First-principles data

isolated neutral K–Fe atom pair, head-on approach along the lowest potential curve found, at the stated c.m. energy | scalar-relativistic LDA (remark: not checked against measurements) | minimum internuclear distance at a collision energy of 1 eV 1.755 Å | minimum internuclear distance at a collision energy of 3 eV 1.591 Å | minimum internuclear distance at a collision energy of 10 eV 1.374 Å | minimum internuclear distance at a collision energy of 30 eV 1.157 Å | minimum internuclear distance at a collision energy of 100 eV 0.897 Å | minimum internuclear distance at a collision energy of 300 eV 0.690 Å
amorphous SiO₂ with 4.1 OH/nm², reaction Mo(CO)6 → Mo(CO)5* + CO at a full inhibitor layer of butyltrihydroxysilane (bound by Si(nBu)(OH)3 + H* → SiC4H11O2* + H2O; 2.8 per nm²), less one molecule per cell,, 1.45 nm² supercell, gas pressure 10 Pa | transition-state theory on HSE06-D3(BJ)//r2SCAN+rVV10 (remark: not checked against measurements; an unconfirmed saddle; one patch of a glass that a learned potential made; the separated products may be too high; the slab has a lower form; with estimated vibrations) | log10 of the net rate per site in s⁻¹ at 150 °C, ignoring competing reactions -7.4 | log10 of the net rate per site in s⁻¹ at 250 °C, ignoring competing reactions -6.2 | log10 of the net rate per site in s⁻¹ at 350 °C, ignoring competing reactions -5.3
180° (100) wall between ferroelectric domains of Pca21 orthorhombic HfO₂, with the tetragonal pattern reversed and the polar layers in register, at -2% biaxial strain across the polar axis | r2SCAN+rVV10 (remark: not checked against measurements) | domain wall formation energy per unit area 178.2 mJ/m² | barrier for the whole wall to move one step with oxygen crossing the cation plane 47.1 mJ/m² | field that removes the barrier for the whole wall to move at 0 K (with oxygen crossing the cation plane) 5.0 MV/cm | ΔP across the domain wall (oxygen crossing the cation plane) 133.8 μC/cm² | excess length normal to the domain wall -5 pm
NiSi in Pnma, free-standing 2.34 nm thick (010) film, 14 atomic layers | r²SCAN | Fermi-level DOS per atom 0.271 states/(eV atom)
hafnium zirconate in Cmmm, #65, Zn_Zr center, chemical potentials referenced to the elemental phases | r2SCAN with HSE06 band edges (remark: not checked against measurements) | defect formation energy at mid-gap 7.10 eV | ground-state defect charge for E_F − E_V = E_g/2 -2 e
non-crystalline Ga₂O₃, O atom (bonded to 3 Ga; 2.56 Å from the defect) at an O vacancy holding two H (charge 0; as two H on metals; the missing O was bonded to 3 Ga; nearest metals Ga at 1.7 Å, Ga at 1.9 Å, Ga at 2.1 Å, Ga at 2.9 Å and Ga at 3.2 Å) | r²SCAN (remark: not checked against measurements; a learned potential made the glass; with the core hole its sign may differ) | initial-state ΔBE(O 1s) vs. the O mean in the defect-free film 0.02 eV | initial-state chemical shift of the O 1s XPS binding energy from the same atom's defect-free value -0.07 eV
alpha-aluminium oxide, nearest-neighbor Ge_Al–V_O pair, charge 0, spin 1/2, about C1 symmetry, nucleus: O with 3 Al at 1.82 to 1.93 Å and 1 Ge at 2.05 Å, 2.05 Å from the atom with the most spin | PBEsol on HSE06 geometries | ¹⁷O isotropic hyperfine coupling constant -80.9 MHz | oxygen-17 anisotropic hyperfine constant b, defined by A∥ = a + 2b -11.4 MHz | ¹⁷O quadrupolar coupling constant C_Q 1.96 MHz | net spin within the atom's Voronoi cell 0.074 electrons
wz-AlN:Ca,Zr with 8.33% Ca and 8.33% Zr as percentages of all cation sites, (0001) monodomain film, in-plane biaxial strain 0%, a single quasi-random Al₄₀Ca₄Zr₄N₄₈ configuration | r2SCAN+rVV10 (remark: not checked against measurements) | elastic stiffness constant C11 327 GPa | elastic stiffness constant C12 139 GPa | elastic stiffness constant C13 117 GPa | elastic stiffness constant C33 288 GPa | elastic stiffness constant C44 99 GPa